Computed values

r2SCAN gives PdRh3 [P4/mmm, no. 123] a ρ(300 K) of 8.9 μΩ cm. PBEsol predicts that AuCaSi [Pmma, no. 51] has a ρ(300 K) of 18.3 μΩ cm. PBEsol gives BaY [P63/mmc] (remark: doubtful: two programs disagree under PBEsol) a ρ(300 K) of 77.7 μΩ cm. r2SCAN gives CuMoTi [P4/nmm, no. 129] ((100)-plane biaxial strain: +1.5%, cell clamped out of plane) a ρ(300 K) of 14.2 μΩ cm. r2SCAN gives AlB8Hf2Ta [P6/mmm, no. 191] (lattice fixed to that of TaNb2AlB8) a ρ(300 K) of 11.9 μΩ cm. PBEsol predicts that B4GaTi3 [Pmmm, no. 47] has a ρ(300 K) of 23.5 μΩ cm. r2SCAN gives La2Rh [Pnnm, no. 58] a ρ(300 K) of 102.5 μΩ cm. PBEsol gives B4InSc3 [Pmmm, no. 47] a ρ(300 K) of 18.4 μΩ cm.